First-principles data

monoclinic zirconium dioxide, pair made of Cl on the O site and F on the O site (Cl_O–F_O), charge +1, spin 1/2, on the O site with 3 Zr at a mean 2.09 Å and the O site with 3 Zr at a mean 2.09 Å, about C1 symmetry, nucleus: Zr with 7 O at 2.05 to 2.26 Å, 3.23 Å from the atom with the most spin by DD-PBE0 on HSE06 geometries (remark: hardly checked against measurements for such a metal; much of the isotropic part may be the PAW potential's error; the isotropic part is numerically unsure by about 3 MHz; the orbital term is left out, and may be large; the isotropic part lacks core polarization) -> a_iso(⁹¹Zr) 5.07 MHz